DFT results

compound  space group  system  functional  remark  formation energy [eV]
LaMo6Se8  R-3  neutral Mo vacancy, Mo-rich  r2SCAN  -  2.25
α-B2O3  P3121  neutral B vacancy, B-rich  r2SCAN  -  10.06
chalcopyrite BeSiAs2  -  neutral vacancy on the arsenic sublattice (V_As), arsenic chemical potential at its upper limit  r2SCAN  -  3.49
BaAgSb (barium silver antimonide)  P6_3/mmc, no. 194  neutral vacancy on the silver sublattice (V_Ag), silver chemical potential at its upper limit  r2SCAN+rVV10  -  0.22
Zr4PSe5  C2/m  neutral Zr vacancy, site 4i at 0.5 0 0.77, Zr-rich  r2SCAN  -  3.20
LaNi2B2C  I4/mmm, no. 139  neutral vacancy on the carbon sublattice (V_C), carbon chemical potential at its upper limit  r2SCAN  -  0.78
PHF4  P2_1/c, no. 14  neutral vacancy on the fluorine sublattice (V_F), 4e site (0.06, 0.64, 0.92), under F-rich conditions  r2SCAN+rVV10  -  5.04
Sr9Sn3O2 (strontium tin oxide)  P-3m1, no. 164  neutral vacancy on the oxygen sublattice (V_O), oxygen chemical potential at its upper limit  r2SCAN  -  6.81
ordered Hf0.25Zr0.75O2  P-1, no. 2  neutral vacancy on the oxygen sublattice (V_O), 2i, frac. coords. 0.05 0.98 0.38, μ_O at the O-rich limit  r2SCAN  -  6.54
CuAu-ordered CuInS2  P-4m2, no. 115  neutral vacancy on the copper sublattice (V_Cu), copper chemical potential at its upper limit  r2SCAN  -  0.65
G-La2Si2O7  -  neutral vacancy on the oxygen sublattice (V_O), 4e site (0.33, 0.58, 0.57), under O-rich conditions  r2SCAN  -  5.40
MnRuRhSb (manganese ruthenium rhodium antimonide)  F-43m, no. 216  neutral vacancy on the antimony sublattice (V_Sb), antimony chemical potential at its upper limit  r2SCAN  -  2.59
La3AgSnS7  P63  neutral La vacancy, La-rich  r2SCAN  -  9.45
Y5Si4 (yttrium silicide)  Pnma, no. 62  neutral vacancy on the silicon sublattice (V_Si), 8d site (0.14, 0.04, 0.97), Si-rich conditions  r2SCAN  -  2.46
BiCuOSe  P4/nmm, no. 129  neutral vacancy on the copper sublattice (V_Cu), copper chemical potential at its upper limit  r2SCAN  -  0.09
Sr2PdO3 (strontium palladium oxide)  Immm, no. 71  neutral vacancy on the palladium sublattice (V_Pd), palladium chemical potential at its upper limit  r2SCAN  -  1.89
Ti9SnO20 (titanium tin oxide)  C2/m, no. 12  neutral vacancy on the titanium sublattice (V_Ti), 4i, frac. coords. 0.4 0 0.4, μ_Ti at the Ti-rich limit  r2SCAN  -  13.71
Sr2Cu2CoO2S2  I4/mmm  neutral S vacancy, S-rich  r2SCAN  -  3.08
chalcopyrite CdSiAs2  I-42d, no. 122  neutral vacancy on the cadmium sublattice (V_Cd), cadmium chemical potential at its upper limit  r2SCAN  -  2.29
intermetallic LaGaBi2  P6/mmm, no. 191  neutral vacancy on the gallium sublattice (V_Ga), gallium chemical potential at its upper limit  r2SCAN+rVV10  -  0.79
intermetallic HfGa2  I4_1/amd, no. 141  neutral vacancy on the gallium sublattice (V_Ga), 8e site (0, 0.25, 0.12), under Ga-rich conditions  r2SCAN  -  1.03
CaCuO2 (calcium copper oxide)  Cmmm, no. 65  neutral vacancy on the oxygen sublattice (V_O), O-rich environment, lattice site 4h, frac. coords 0.25 0 0.5  r2SCAN  Another defect let the crystal relax to a form that is 9 meV per atom lower, so the crystal is unstable at 0 K, and these numbers are for the undistorted form  2.58
SrCu2O3 (strontium copper oxide)  Cmmm, no. 65  neutral vacancy on the strontium sublattice (V_Sr), strontium chemical potential at its upper limit  r2SCAN  -  7.25
Fe4O5  Cmcm  neutral O vacancy, site 8f at 0 0.08 0.15, O-rich  r2SCAN+U  -  3.46